{"compound": "CsK2AsO4", "space_group": "I-42m", "system": "+1% uniaxial strain along [110]", "method": "rSCAN", "computed minimum direct energy gap [eV]": 4.127}